According to r2SCAN+rVV10, H30Si14C6O25 in R-3, #148 has a signed distance to the hull of all other phases (positive above) of 26 meV per atom.
At the r2SCAN level, the palladium silver arsenide Pd2AgAs in P4/mmm, #123 shows a ΔHf of -0.2 eV/atom.
At the r2SCAN level, the cesium hafnium tantalum oxide CsHfTaO5 in C2/m, #12 shows a ρ of 7.13 g/cm³, a signed distance to the hull of all other phases (positive above) of 19 meV per atom and a cohesive energy Ec of 6.83 eV/atom.
According to PBE, Sb3AsO6 in R-3m has a ΔHf of -1.3 eV/atom.
At the r2SCAN level, the cesium zinc aluminum antimonide CsZnAlSb2 in I-4m2, #119 shows a ρ of 4.95 g/cm³, a signed distance to the hull of all other phases (positive above) of -16 meV per atom, a cohesive energy Ec of 2.60 eV/atom and a total density of states (TDOS) at EF of 0.13 per eV per atom.
At the r2SCAN+D4 level, AlGe2I7 in P31m, #157 shows a ΔHf of -0.4 eV/atom.
At the PBE level, the titanium tantalum aluminum carbide TiTaAlC in P63mc, #186 shows a mean atomic volume of 14 Å³/atom.
At the PBE level, intermetallic Y3Mg13 in Im-3m, #229 shows a magnetization M of 0.0 μB/atom.
At the DD-RSH-CAM with spin-orbit coupling level, the rubidium thallium indium hydride Rb2TlInH4 in Amm2, #38 shows a calculated bandgap difference (lowest direct − fundamental, DD-RSH-CAM) of 0.02 eV.
According to r2SCAN, Li3Sc4Pt4Si4 in P-43m has a mean atomic volume of 16 Å³/atom.
According to HSE06, KRaSeF in P4/nmm, #129 has a mean atomic volume of 29 Å³/atom.
At the r2SCAN level, Cs3(N3)Te in Cm shows a ΔHf of -0.6 eV/atom.